RuAl [Pm-3m], free-standing 0.63 nm thick (110) film, 3 atomic layers, with 7.9 O atoms/nm² adsorbed in an ordered layer on the top face, 300 K, current along [1-10]
functional: RPBE on rescaled r2SCAN geometries
remark: not checked against measurements; functionals differ widely on its moments
ballistic conductance per unit width: 6.70 G₀/nm
G_ballistic/A: 0.811 ×10¹⁵ S/m²
(G_bal/A)/(G_bal/A)_bulk: 0.611
ratio of electrical conductivity to that of the bulk for a common constant relaxation time: 0.347
ballistic conductance relative to the clean film along the same crystal direction: 0.927

Rh [Fm-3m], free-standing 1.76 nm thick (111) film, 8 atomic layers, with 8 O atoms/nm² adsorbed in an ordered layer on the top face, 300 K, current along [1-21]
functional: DFT (r2SCAN)
remark: not checked against measurements; magnetic here, unlike the bulk, perhaps spuriously; functionals differ widely on its moments
ballistic conductance per unit width: 35.3 G₀/nm
G_ballistic/A: 1.56 ×10¹⁵ S/m²
(G_bal/A)/(G_bal/A)_bulk: 0.674
ratio of electrical conductivity to that of the bulk for a common constant relaxation time: 0.488
ratio of majority-spin to total ballistic conductance: 50 %

Nb [Im-3m], unsupported (110) film with a thickness of 0.7 nm, made, [1-1-1] transport, 3 ML slab, 300 K
functional: DFT (r2SCAN)
remark: not checked against measurements
ballistic conductance per unit width: 12.6 G₀/nm
G_ballistic/A: 1.39 ×10¹⁵ S/m²
(G_bal/A)/(G_bal/A)_bulk: 0.752
ratio of electrical conductivity to that of the bulk for a common constant relaxation time: 0.726

W [Im-3m], unsupported (110) film with a thickness of 0.22 nm, made, 1-atomic-layer slab, [001] transport direction, 300 K
functional: PBEsol on rescaled r2SCAN geometries
remark: not checked against measurements
width-normalized ballistic conductance at ΔE_F = -0.2 eV: 9.70 G₀/nm
width-normalized ballistic conductance at ΔE_F = -0.1 eV: 10.0 G₀/nm
width-normalized ballistic conductance at ΔE_F = +0.1 eV: 9.71 G₀/nm
width-normalized ballistic conductance at ΔE_F = +0.2 eV: 9.69 G₀/nm

Ir [Fm-3m], unsupported (111) film with a thickness of 0.67 nm, made, slab of 3 atomic layers, ordered N adlayer (7.8 atoms/nm²) on the top surface, 300 K, transport along [1-21]
functional: RPBE on rescaled r2SCAN geometries
remark: not checked against measurements
ballistic conductance per unit width: 11.4 G₀/nm
G_ballistic/A: 1.31 ×10¹⁵ S/m²
(G_bal/A)/(G_bal/A)_bulk: 0.666
ratio of electrical conductivity to that of the bulk for a common constant relaxation time: 0.432
ballistic conductance relative to the clean film along the same crystal direction: 0.652

Au [Fm-3m], unsupported (111) film with a thickness of 1.43 nm, made, [1-21] transport, 6 ML slab, 300 K
functional: DFT (r2SCAN)
remark: not checked against measurements
ballistic conductance per unit width: 15.6 G₀/nm
G_ballistic/A: 0.846 ×10¹⁵ S/m²
(G_bal/A)/(G_bal/A)_bulk: 0.978
ratio of electrical conductivity to that of the bulk for a common constant relaxation time: 0.983

MoSi2 [I4/mmm], free-standing 0.68 nm thick (110) film, 3 atomic layers, 300 K, current along [1-10]
functional: PBEsol on rescaled r2SCAN geometries
remark: not checked against measurements
ballistic conductance per unit width: 5.70 G₀/nm
G_ballistic/A: 0.651 ×10¹⁵ S/m²
(G_bal/A)/(G_bal/A)_bulk: 5.35
ratio of electrical conductivity to that of the bulk for a common constant relaxation time: 4.21

IrSi [Pnma], unsupported (101) film with a thickness of 0.42 nm, made, 6-atomic-layer slab, both surfaces Ir-terminated, unrelaxed spacing of 0.21 Å to the subsurface Si layer, T = 300 K, transport along [10-1]
functional: PBEsol + non-self-consistent spin-orbit coupling on rescaled r2SCAN geometries
remark: not checked against measurements; partly reconstructed from the ideal cut
ballistic conductance per unit width: 1.97 G₀/nm
G_ballistic/A: 0.369 ×10¹⁵ S/m²
(G_bal/A)/(G_bal/A)_bulk: 1.41
ratio of electrical conductivity to that of the bulk for a common constant relaxation time: 1.66

MoP [P-6m2], unsupported (0001) film with a thickness of 1.75 nm, made, thickness 11 atomic layers, two Mo-terminated surfaces, plus an ordered top-side O adlayer, areal density 5.5 at./nm², T = 300 K, I ∥ [1-100]
functional: DFT (r2SCAN)
remark: not checked against measurements
width-normalized ballistic conductance at ΔE_F = -0.2 eV: 12.0 G₀/nm
width-normalized ballistic conductance at ΔE_F = -0.1 eV: 11.8 G₀/nm
width-normalized ballistic conductance at ΔE_F = +0.1 eV: 11.5 G₀/nm
width-normalized ballistic conductance at ΔE_F = +0.2 eV: 11.9 G₀/nm

Cu [Fm-3m], unsupported (110) film with a thickness of 0.76 nm, made, slab of 6 atomic layers, ordered H adlayer (5.5 atoms/nm²) on the top surface, 300 K, transport along [001]
functional: RPBE on rescaled r2SCAN geometries
remark: not checked against measurements
ballistic conductance per unit width: 7.01 G₀/nm
G_ballistic/A: 0.697 ×10¹⁵ S/m²
(G_bal/A)/(G_bal/A)_bulk: 0.663
ratio of electrical conductivity to that of the bulk for a common constant relaxation time: 0.586
ballistic conductance relative to the clean film along the same crystal direction: 0.712

CoSi [P213], unsupported (100) film with a thickness of 1.75 nm, made, 32-atomic-layer slab, Co/Si termination on both sides, each cleaved 0.87 Å above the next Co/Si layer, in-plane current along the more conductive <100> direction at 300 K
functional: PBEsol on rescaled r2SCAN geometries
remark: not checked against measurements; functionals differ widely on its moments
ballistic conductance per unit width: 5.69 G₀/nm
G_ballistic/A: 0.251 ×10¹⁵ S/m²
(G_bal/A)/(G_bal/A)_bulk: 3.32
ratio of electrical conductivity to that of the bulk for a common constant relaxation time: 2.84

Al3Sc [Pm-3m], unsupported (100) film with a thickness of 1.02 nm, made, thickness 5 atomic layers, two Al-terminated surfaces, plus an ordered top-side O adlayer, areal density 6 at./nm², T = 300 K, I ∥ [010]
functional: RPBE on rescaled r2SCAN geometries
remark: not checked against measurements
width-normalized ballistic conductance at ΔE_F = -0.2 eV: 4.32 G₀/nm
width-normalized ballistic conductance at ΔE_F = -0.1 eV: 4.79 G₀/nm
width-normalized ballistic conductance at ΔE_F = +0.1 eV: 5.79 G₀/nm
width-normalized ballistic conductance at ΔE_F = +0.2 eV: 5.77 G₀/nm

NiSi [Pnma], free-standing 1.17 nm thick (010) film, 7 atomic layers, with 3.5 H atoms/nm² adsorbed in an ordered layer on the top face, 300 K, current along [001]
functional: RPBE on rescaled r2SCAN geometries
remark: not checked against measurements
ballistic conductance per unit width: 5.37 G₀/nm
G_ballistic/A: 0.351 ×10¹⁵ S/m²
(G_bal/A)/(G_bal/A)_bulk: 0.716
ratio of electrical conductivity to that of the bulk for a common constant relaxation time: 0.401
ballistic conductance relative to the clean film along the same crystal direction: 0.790

IrAl [Pm-3m], unsupported (100) film with a thickness of 0.75 nm, made, 5 atomic layers, Al-terminated on both sides, T = 300 K, transport along [011]
functional: PBEsol on rescaled r2SCAN geometries
remark: not checked against measurements
ballistic conductance per unit width: 5.01 G₀/nm
G_ballistic/A: 0.519 ×10¹⁵ S/m²
(G_bal/A)/(G_bal/A)_bulk: 1.62
ratio of electrical conductivity to that of the bulk for a common constant relaxation time: 0.932
ballistic conductance fraction max(G↑, G↓)/(G↑ + G↓): 50 %

CuAl2 [I4/mcm], unsupported (110) film with a thickness of 1.84 nm, made, 17-layer slab, Al-terminated on both sides, outermost Al–Al interlayer spacing 1.35 Å before relaxation, ordered O adlayer on the top surface at 4.9 atoms/nm², transport along [1-1-1] at 300 K
functional: DFT (r2SCAN)
remark: not checked against measurements
width-normalized ballistic conductance at ΔE_F = -0.2 eV: 13.7 G₀/nm
width-normalized ballistic conductance at ΔE_F = -0.1 eV: 13.4 G₀/nm
width-normalized ballistic conductance at ΔE_F = +0.1 eV: 13.6 G₀/nm
width-normalized ballistic conductance at ΔE_F = +0.2 eV: 13.8 G₀/nm

CoSi2 [Fm-3m], unsupported (110) film with a thickness of 0.75 nm, made, slab of 4 atomic layers, ordered F adlayer (5 atoms/nm²) on the top surface, 300 K, transport along [1-10]
functional: PBEsol on rescaled r2SCAN geometries
remark: not checked against measurements
ballistic conductance per unit width: 5.60 G₀/nm
G_ballistic/A: 0.578 ×10¹⁵ S/m²
(G_bal/A)/(G_bal/A)_bulk: 0.719
ratio of electrical conductivity to that of the bulk for a common constant relaxation time: 0.399
ballistic conductance relative to the clean film along the same crystal direction: 0.767